free-standing HfO2 slab (parent phase: polar orthorhombic Pca21, orientation: (110), cation layers: 8), polar axis c, at -1.5% biaxial strain, bare / r2SCAN+rVV10 (remark: not checked against measurements) / d_1,2 (cation layers numbered from the surface, mean of both surfaces): 1.342 Å / d_2,3 (cation layers numbered from the surface, mean of both surfaces): 2.201 Å / d_3,4 (cation layers numbered from the surface, mean of both surfaces): 1.523 Å / d_4,5 (cation layers numbered from the surface, mean of both surfaces): 2.110 Å
free-standing wurtzite (P6_3mc) ZnO(11-20) slab with 10 cation layers, with 1 × (3 O replaced by 2 N) on each face per 29 Å² cell / r2SCAN+rVV10 (remark: not checked against measurements) / d_1,2 (cation layers numbered from the surface, mean of both surfaces): 1.531 Å / d_2,3 (cation layers numbered from the surface, mean of both surfaces): 1.438 Å / d_3,4 (cation layers numbered from the surface, mean of both surfaces): 1.676 Å / d_4,5 (cation layers numbered from the surface, mean of both surfaces): 1.586 Å / d_5,6 (cation layers numbered from the surface, mean of both surfaces): 1.635 Å
a free-standing (110) film of 6 cation layers cut from tetragonal (P42/nmc) ZrO2, indexed on a 3.6 × 3.6 × 5.2 Å cell, with 4 H2O taken up on each face per 26 Å² cell / r2SCAN+rVV10 (remark: not checked against measurements) / d_1,2 (cation layers numbered from the surface, mean of both surfaces): 2.542 Å / d_2,3 (cation layers numbered from the surface, mean of both surfaces): 2.537 Å / d_3,4 (cation layers numbered from the surface, mean of both surfaces): 2.545 Å
free-standing wurtzite (P6_3mc) AlN(0001) slab with 6 cation layers, 2×2 cell, with 3 × (OH⁻ added on the positive face and H⁺ added on the negative face) per 33 Å² cell / r2SCAN+rVV10 (remark: not checked against measurements) / separation of cation layers 1 and 2 (layer 1 at the face with positive polarization charge): 2.698 Å / separation of cation layers 2 and 3 (layer 1 at the face with positive polarization charge): 2.490 Å / separation of cation layers 3 and 4 (layer 1 at the face with positive polarization charge): 2.495 Å / separation of cation layers 4 and 5 (layer 1 at the face with positive polarization charge): 2.496 Å / separation of cation layers 5 and 6 (layer 1 at the face with positive polarization charge): 2.499 Å
a free-standing (0001) film of 6 cation layers cut from α (corundum, R-3c) Ga2O3, indexed on a 5.0 × 5.0 × 13.4 Å cell, with 1 HF taken up on each face per 22 Å² cell / r2SCAN+rVV10 (remark: not checked against measurements) / d_1,2 (cation layers numbered from the surface, mean of both surfaces): 2.062 Å / d_2,3 (cation layers numbered from the surface, mean of both surfaces): 2.288 Å / d_3,4 (cation layers numbered from the surface, mean of both surfaces): 2.236 Å
a free-standing (112) film of 8 cation layers cut from tetragonal (P42/nmc) Hf0.5Zr0.5O2, indexed on a 3.6 × 3.6 × 5.2 Å cell, Hf and Zr in alternate planes, with 3 × (O replaced by 2 F) on each face per 37 Å² cell / r2SCAN+rVV10 (remark: not checked against measurements; the film left that phase as it relaxed, and what it became depends on the search) / d_1,2 (cation layers numbered from the surface, mean of both surfaces): 1.720 Å / d_2,3 (cation layers numbered from the surface, mean of both surfaces): 1.994 Å / d_3,4 (cation layers numbered from the surface, mean of both surfaces): 1.763 Å / d_4,5 (cation layers numbered from the surface, mean of both surfaces): 1.918 Å
free-standing θ-Al2O3(100) slab (C2/m) with 8 cation layers, indexed on a 11.8 × 2.9 × 5.6 Å cell, bare / r2SCAN+rVV10 (remark: not checked against measurements) / d_1,2 (cation layers numbered from the surface, mean of both surfaces): 2.838 Å / d_2,3 (cation layers numbered from the surface, mean of both surfaces): 2.842 Å / d_3,4 (cation layers numbered from the surface, mean of both surfaces): 2.840 Å / d_4,5 (cation layers numbered from the surface, mean of both surfaces): 2.859 Å
free-standing slab model of the anatase (I41/amd) TiO2 (100) surface containing 8 cation layers, 2×1 cell, with 2 H2O taken up on each face per 72 Å² cell / r2SCAN+rVV10 (remark: not checked against measurements) / d_1,2 (cation layers numbered from the surface, mean of both surfaces): 1.887 Å / d_2,3 (cation layers numbered from the surface, mean of both surfaces): 1.924 Å / d_3,4 (cation layers numbered from the surface, mean of both surfaces): 1.870 Å / d_4,5 (cation layers numbered from the surface, mean of both surfaces): 1.914 Å